crystal, symmetry, expt., theory, result
YInOSe2, P4/nmm, -, HSE06, theoretical smallest direct gap 1.659 eV
titanium(III) nitride, -, -, r²SCAN, electron-phonon coupling constant λ 0.756; electrons' mean free path at 300 K 3.756 nm
caesium iodide, No. 194, "CsI (bcc, Pm-3m): cohesive energy = 2.67 eV per atom", AFQMC, cohesive energy 2.825 eV/atom
Co2PbSc, No. 225, -, GGA-PBEsol, density 10.26 g/cm³; mean distance to the nearest neighbour 2.690 Å; lattice constant a 6.212 Å; mean distance from the Pb site to its 8 nearest neighbours 2.690 Å